Computed values

Calculations on Ga2GeTe (space group I-42d) (+3% biaxial strain in the (001) plane, other dimensions held) with PBEsol (remark: without LO-TO splitting) yield a highest optical phonon frequency at Γ of 265 cm^-1. Calculations on Li2SiSSe2 (space group Imm2) with PBEsol (remark: without LO-TO splitting) yield a highest optical phonon frequency at Γ of 484 cm^-1.